Computed values

Mo3S3Se2Te (Cm) by HSE06+D3(BJ) → bulk elastic modulus 68 GPa
Pt8Co (I4/mmm), -0.75% isotropic strain within the (001) plane by TM → net magnetization 0.4 Bohr magnetons per atom
CrSbF6 (R-3) by r2SCAN+rVV10 → E_form -2.7 eV per atom
AlWTi (Cmcm), cell parameters taken from VWAl by DFT-PBEsol → electrical resistivity at 300 K 34 micro-ohm cm
InIr2Hf (P4/mmm) by PET-OMat-S (machine-learned potential) → shear modulus (VRH average) 81.65 GPa, aggregate Young's modulus Y (VRH) 215.3 GPa, elastic stiffness constant C11 281.6 GPa, elastic stiffness constant C12 153.4 GPa, elastic stiffness constant C13 149.7 GPa, elastic stiffness constant C33 308.8 GPa
Ra2AsI (R-3m) by PET-MAD-S 1.6 (machine-learned potential) → shear modulus (VRH average) 8.12 GPa, aggregate Young's modulus Y (VRH) 21.43 GPa, elastic stiffness constant C11 36.73 GPa, elastic stiffness constant C12 10.89 GPa, elastic stiffness constant C13 15.24 GPa, elastic stiffness constant C33 24.51 GPa
AlAgMg2Se4 (I-42m) by DFT-PBEsol → bulk elastic modulus 54 GPa
Sc3Y5O4 (C2) by DFT (LDA) → density of states within about 0.4 eV of the Fermi energy 0.737 states/eV per atom
HRhS2 (Pmn21), +2% equibiaxial strain in (010), other strain components zero by r2SCAN+D3(BJ) → strain energy per atom 7.955 meV per atom, average in-plane stress (σxx + σyy)/2 (tensile > 0) 3.893 GPa
ordered ZnSe0.125Te0.875 (P3m1) by Stillinger-Weber (force field) → mean atomic volume 28 Å3/atom
HfNiN2 (I41/amd) by PET-OMat-S (machine-learned potential) (remark: not the ground state) → elastic stiffness constant C44 54.33 GPa, isotropic Poisson ratio (VRH) 0.325, speed of sound (longitudinal, polycrystalline) 4.872 km s⁻¹, polycrystalline transverse sound velocity 2.480 km s⁻¹, Debye temperature from elastic constants 377.1 K
CuNb2CS2 (P3m1) by AM05 → density of states within about 0.2 eV of the Fermi energy 0.278 states/eV per atom
HfSnGe2O8 (Cmmm) by DFT-r2SCAN → ρ 7.296 g/cm^3, mean NN distance 1.925 Å, unit-cell edge length a 6.473 Å, length of lattice vector b 6.587 Å, lattice constant c 6.090 Å, mean Sn-site bond distance (CN = 6) 2.053 Å
ScBi2InO6 (R3) by DFT-r2SCAN → theoretical electronic band gap 3.4 eV
Y2SiSe (P4/mmm), cell parameters taken from Sc2SiSe by DFT-r2SCAN → electrical resistivity at 300 K 12 micro-ohm cm
ZnIr2V (P4/mmm), pressure: 4 GPa by r2SCAN+D3(BJ) → density of states within about 0.2 eV of the Fermi energy 0.705 states/eV per atom, average Fermi velocity 5.184 10⁵ m/s